- TaW3S4Se4 in Imm2, neutral Se-on-S antisite (next to 1 Ta and 2 W), 24-atom cell: rVV10 D(E) averaged from about 0.4 eV below to about 0.4 eV above E_F 0.308 states/eV per atom
- Mn2ZnGa in P4/mmm, Al substituting for Ga, 1 in 8: DFT-PBEsol D(E) averaged from about 0.4 eV below to about 0.4 eV above E_F 0.583 states/eV per atom, spin polarisation near the Fermi level -28.00 %, net magnetic moment of the simulation cell (spin only) 41.37 Bohr magnetons, largest on-site spin moment 2.651 Bohr magnetons
- orthorhombic AlAs4Ga5Sb2 in Pmm2, orthorhombic: DFT (r2SCAN) lattice parameter a 4.125 angstrom, length of lattice vector b 4.127 angstrom, unit-cell parameter c 17.46 angstrom
- orthorhombic NiO4S in Cmcm, orthorhombic: PBEsol+U (remark: not the ground state) largest on-site spin moment 1.809 Bohr magnetons [measured: ordered moment = 2.1 μB (CrVO4 type, for Ni, neutron diffraction)]
- monoclinic S10Ti2Zr3 in C2/m, monoclinic: r2SCAN+D3(BJ) softest optical mode frequency at q = 0 (negative if unstable) 44.97 cm⁻¹
- Mg4La2IrRh in Amm2: SCAN+rVV10 D(E) averaged from about 0.4 eV below to about 0.4 eV above E_F 0.615 states/eV per atom
- tetragonal CuGe2O7Sr2 in P-421m, tetragonal: DFT-PBEsol largest on-site spin moment 0.615 Bohr magnetons
- La5AsP3Sb in Cm: DFT-PBEsol V/N 28.3 Å^3/atom
- RbPb2Br5 in Fmmm, Ga substituting for Pb, 1 in 8: DFT (r2SCAN) net magnetic moment of the simulation cell (spin only) 1 Bohr magnetons, largest on-site spin moment 0.328 Bohr magnetons
- monoclinic Al2B4FeMn3 in Cm, monoclinic: DFT (r2SCAN) (remark: doubtful) net magnetic moment μ 0.30 Bohr magnetons per atom
- trigonal CdSb2 in P-3m1, trigonal, (0001) surface, d_slab = 5.5 Å: hybrid DFT (HSE06) computed electronic band gap 0.00 eV
- orthorhombic NiSi3Sr2 in Pmm2, orthorhombic, Cu-for-Ni substitution (Cu_Ni), 1 out of 4: DFT (r2SCAN) lattice parameter a 3.965 angstrom, length of lattice vector b 4.711 angstrom, unit-cell parameter c 7.155 angstrom, average bond length at the dopant site (3 nearest neighbors) 2.335 angstrom, relative change in volume per atom 0.471 %